Simulation summary

| formula | symmetry | case | method | remark | result | expt. |
|---|---|---|---|---|---|---|
| monoclinic Ra4SO3 | C2/m | - | PET-MAD-S 1.6+D3(BJ) (machine-learned potential) | - | isotropic aggregate V_S 1.537 km/s; elastic Debye temperature θ_D 170.3 K | - |
| orthorhombic Ta2TiN3 (tantalum titanium nitride) | Amm2 | - | HSE06 | - | density of states N(E) averaged over approximately E_F ± 0.2 eV 0.365 states/eV per atom | - |
| rhombohedral LuHI | R-3m | - | LDA (VWN) | doubtful: the average over energy may be far from the value at the Fermi level itself, and can even change the other way | density of states N(E) averaged over approximately E_F ± 0.2 eV 0.203 states/eV per atom | - |
| monoclinic NiCo2Si3P6 | C2 | - | HSE06 | doubtful: the cells may differ in a second way, such as a distortion that only some of them made, so their differences needn't come from the stated change; without LO-TO splitting | highest-frequency Γ mode without LO–TO splitting 570 1/cm | - |
| monoclinic ZnMnHg2S2Se2 | Cm | - | PET-OMat-S (machine-learned potential) | not the ground state | heat of formation -0.38 eV/atom | - |
| rock-salt SrO | Fm-3m | at 4 GPa | LDA (VWN) | - | computed band gap E_g 3.13 eV | SrO (NaCl type, Fm-3m) at ambient pressure: band gap 6.0 eV (approximate) |
| orthorhombic La-Ag-In compound LaAg3In2 | Cmmm | - | HSE06 | - | min. optical phonon freq. at Γ (imag. as negative) 27.49 1/cm | - |
| Ba2LaAsO6 | Fm-3m | - | DD-RSH-CAM | - | computed band gap E_g 7.08 eV | - |
| orthorhombic ZnMg2HgSeTe3 | Amm2 | - | HSE06 | - | D_calc 5.176 g/cm3; average nearest-neighbour interatomic distance 2.675 Å; a 4.448 Å; b lattice parameter 8.958 Å; lattice parameter c 12.50 Å; avg. distance from Zn to its 4 NNs 2.654 Å | - |
| tetragonal Mo-Ta-W compound MoTa2W3 | P4/mmm | - | r2SCAN | - | ρλ along the c-axis 10.54 10⁻¹⁶ Ω m² | - |
| rhombohedral In2CoNiSb2 (indium cobalt nickel antimonide) | R3m | biaxially strained by -1% in the (10-10) plane | r2SCAN | - | min. optical phonon freq. at Γ (imag. as negative) 76.57 1/cm | - |
| tetragonal Al5As4Sb | I-4m2 | - | PBEsol | - | compression modulus 68 GPa | - |